Simulation summary

Na3VOS3 in Cmc21 by r2SCAN (on a learned potential's structures, which DFT didn't relax again where its forces were small, with any size correction from that potential's own relaxations) -> migration barrier for Na by vacancies in all three directions 0.78 eV